* Ti4Al (Imma), (100) surface, 6.6 Å film: rev-vdW-DF2 density of states within about 0.2 eV of the Fermi energy 1.648 states/eV per atom